crystal; system; functional; remark; ⁶⁷Zn quadrupole coupling constant (C_Q) [MHz]
amorphous InGaZnO4 (cooled at 3 K/ps); "Zn atom (bonded to 4 O; 2.84 Å from the defect) at an O vacancy holding two H (charge 0; as two H on metals; the missing O was bonded to 1 In, 1 Ga and 1 Zn; nearest metals Zn at 2.1 Å, In at 2.1 Å, Zn at 2.7 Å, Ga at 3.0 Å and Ga at 3.1 Å)"; HSE06 on r2SCAN geometries; "such values missed their lab check; a learned potential made the glass"; 22.1